{"compound": "monoclinic InGaZnO₄", "space_group": "P2/m, #10", "system": "interstitial fluorine (Fᵢ), Ga and Zn ordered in rows, charge -1, atom: O with 2 Ga at 1.83 to 2.02 Å and 2 Zn at 2.07 to 2.08 Å, 2.4 Å from the defect", "method": "PBEsol ΔSCF on r2SCAN geometries", "remark": "such values missed their lab check", "O 1s binding energy shift with respect to the corresponding site in the pristine bulk [eV]": -0.69, "O 1s XPS chemical shift vs. the mean of all oxygen sites in the defect-free crystal [eV]": -0.59}